First-principles data

Fe6Co5Ni (Immm) / PBEsol / lowest zone-center optical phonon frequency (negative if imaginary) 52.02 cm⁻¹
In2LiSc (P4/mmm, tetragonal) / MACE-MPA-0 (machine-learned potential) (remark: doubtful: it relaxed to a cell whose proportions differ from the given one's by over 8%) / lowest zone-center optical phonon frequency (negative if imaginary) 43.45 cm⁻¹
AlGa5N3As3 (P3m1, trigonal) / PET-OMAD-S (machine-learned potential) / lowest zone-center optical phonon frequency (negative if imaginary) 37.26 cm⁻¹
Al4CuNi2 (I4/mmm, tetragonal) / PET-OMat-S (machine-learned potential) / lowest zone-center optical phonon frequency (negative if imaginary) 66.47 cm⁻¹
ordered Hg0.5Zn0.5S0.5Se0.5 (R3m, rhombohedral) / PET-MAD-S 1.6+D3(BJ) (machine-learned potential) / lowest zone-center optical phonon frequency (negative if imaginary) 29.24 cm⁻¹
TlLiO (Pmmn, orthorhombic) / HSE06 / lowest zone-center optical phonon frequency (negative if imaginary) 29.33 cm⁻¹
Mg2HgZnS4 (R3m) / PBEsol / lowest zone-center optical phonon frequency (negative if imaginary) 28.84 cm⁻¹
Bi3Au2 (P63/mmc, hexagonal) / r²SCAN / lowest zone-center optical phonon frequency (negative if imaginary) 26.01 cm⁻¹
ordered LiMg0.5Cd0.5Bi (P-4m2, tetragonal) / r²SCAN / lowest zone-center optical phonon frequency (negative if imaginary) 43.40 cm⁻¹
CuHgBeS3 (Imm2, orthorhombic) / MACE-MPA-0 (machine-learned potential) / lowest zone-center optical phonon frequency (negative if imaginary) 36.49 cm⁻¹
GaCo3Ni2 (Cmmm, orthorhombic) / PET-OMat-S (machine-learned potential) / lowest zone-center optical phonon frequency (negative if imaginary) 127.5 cm⁻¹
TiCuBaH6 (F-43m, cubic) / PET-OMat-S (machine-learned potential) / lowest zone-center optical phonon frequency (negative if imaginary) 120.1 cm⁻¹
TiSi (Cmmm, orthorhombic), [001] axis strained by +1.5%, remaining dimensions unchanged / SG4 / lowest zone-center optical phonon frequency (negative if imaginary) 146.9 cm⁻¹
HgGe3C2 (P3m1, trigonal) / PET-MAD-S 1.6 (machine-learned potential) / lowest zone-center optical phonon frequency (negative if imaginary) 57.58 cm⁻¹
VNbLi2S4 (P-6m2, hexagonal) / PET-OMat-S (machine-learned potential) / lowest zone-center optical phonon frequency (negative if imaginary) 62.54 cm⁻¹
LiBaSeF (P4/nmm, tetragonal) / PBEsol / lowest zone-center optical phonon frequency (negative if imaginary) 80.06 cm⁻¹ / direction-averaged optical dielectric constant 4.291 / mean long-wavelength refractive index 2.071 / birefringence (n_e − n_o) -0.117
HgSrBaGe (F-43m, cubic) / BEEF-vdW / lowest zone-center optical phonon frequency (negative if imaginary) 58.78 cm⁻¹
Ir2CoMgB (P4/mmm, tetragonal) / PBEsol / lowest zone-center optical phonon frequency (negative if imaginary) 91.81 cm⁻¹
C16H8N2 (P-1), at 2 GPa / r2SCAN+D3(BJ) / lowest zone-center optical phonon frequency (negative if imaginary) 76.42 cm⁻¹
AlCuSiTe4 (I-4, tetragonal) / PBEsol / lowest zone-center optical phonon frequency (negative if imaginary) 58.64 cm⁻¹
ordered ScRh2Sn0.5Ge0.5 (P4/nmm, tetragonal) / PBEsol / lowest zone-center optical phonon frequency (negative if imaginary) 66.12 cm⁻¹
TiWS4 (Cm, monoclinic) / GFN1-xTB (tight binding) (remark: doubtful: it relaxed to a cell whose proportions differ from the given one's by over 8%) / lowest zone-center optical phonon frequency (negative if imaginary) 113.2 cm⁻¹
GaIn4B2Sb7 (Imm2, orthorhombic) / MACE-MPA-0 (machine-learned potential) / lowest zone-center optical phonon frequency (negative if imaginary) 27.16 cm⁻¹
Pt4CdCa2Ge3 (P-4m2, tetragonal) / HSE06 / lowest zone-center optical phonon frequency (negative if imaginary) 33.42 cm⁻¹